Computed values

Ca5Ag in C2/m; DFT-r2SCAN; plasma energy: 2.71 eV; Fermi-surface rms average of v_F: 3.63 ×10⁵ m/s; ρλ: 29.0 ×10⁻¹⁶ Ω m²; plasma frequency along the direction where it is lowest: 2.42 eV; maximum Drude plasma frequency: 2.85 eV; electrical resistivity times electron mean free path (ρ·λ) for transport along the best axis: 24.9 ×10⁻¹⁶ Ω m²
Sr2Zn in C2/m; DFT-r2SCAN; plasma energy: 2.69 eV; Fermi-surface rms average of v_F: 3.48 ×10⁵ m/s; ρλ: 27.4 ×10⁻¹⁶ Ω m²; plasma frequency along the direction where it is lowest: 2.29 eV; maximum Drude plasma frequency: 2.87 eV; electrical resistivity times electron mean free path (ρ·λ) for transport along the best axis: 23.7 ×10⁻¹⁶ Ω m²
Sr8AuIn2 in C2/m; DFT-r2SCAN; plasma energy: 1.36 eV; Fermi-surface rms average of v_F: 2.13 ×10⁵ m/s; ρλ: 61.5 ×10⁻¹⁶ Ω m²; plasma frequency along the direction where it is lowest: 1.10 eV; maximum Drude plasma frequency: 1.68 eV; electrical resistivity times electron mean free path (ρ·λ) for transport along the best axis: 43.5 ×10⁻¹⁶ Ω m²
FeWN2 in P63/mmc; DFT-r2SCAN; plasma energy: 2.18 eV; Fermi-surface rms average of v_F: 3.17 ×10⁵ m/s; ρλ: 35.2 ×10⁻¹⁶ Ω m²; plasma frequency along the direction where it is lowest: 0.58 eV; maximum Drude plasma frequency: 2.63 eV; electrical resistivity times electron mean free path (ρ·λ) for transport along the best axis: 24.1 ×10⁻¹⁶ Ω m²
Sr4Zn3 in R-3m; DFT-r2SCAN; plasma energy: 1.98 eV; Fermi-surface rms average of v_F: 2.89 ×10⁵ m/s; ρλ: 39.2 ×10⁻¹⁶ Ω m²; plasma frequency along the direction where it is lowest: 1.82 eV; maximum Drude plasma frequency: 2.06 eV; electrical resistivity times electron mean free path (ρ·λ) for transport along the best axis: 36.7 ×10⁻¹⁶ Ω m²
Ba2Ag in Pnma; DFT-r2SCAN; plasma energy: 1.78 eV; Fermi-surface rms average of v_F: 2.65 ×10⁵ m/s; ρλ: 44.3 ×10⁻¹⁶ Ω m²; plasma frequency along the direction where it is lowest: 1.65 eV; maximum Drude plasma frequency: 1.95 eV; electrical resistivity times electron mean free path (ρ·λ) for transport along the best axis: 39.5 ×10⁻¹⁶ Ω m²
La3GaN in Cmcm; r2SCAN+rVV10; plasma energy: 1.92 eV; Fermi-surface rms average of v_F: 2.45 ×10⁵ m/s; ρλ: 35.4 ×10⁻¹⁶ Ω m²; plasma frequency along the direction where it is lowest: 1.52 eV; maximum Drude plasma frequency: 2.21 eV; electrical resistivity times electron mean free path (ρ·λ) for transport along the best axis: 29.9 ×10⁻¹⁶ Ω m²
Ba6In5N in R-3c; DFT-r2SCAN; plasma energy: 0.67 eV; Fermi-surface rms average of v_F: 1.81 ×10⁵ m/s; ρλ: 224 ×10⁻¹⁶ Ω m²; plasma frequency along the direction where it is lowest: 0.66 eV; maximum Drude plasma frequency: 0.68 eV; electrical resistivity times electron mean free path (ρ·λ) for transport along the best axis: 220 ×10⁻¹⁶ Ω m²